Computed values

We ran r²SCAN + T-matrix on Pd on the C site in 4H-SiC (4H, hexagonal C site, charge state +2) (remark: not checked against measurements; the defect's scattering is probably a little low; a weak resonance can come from the cell's size) and found that its resonant frequency of phonon–defect scattering is 2.2 THz.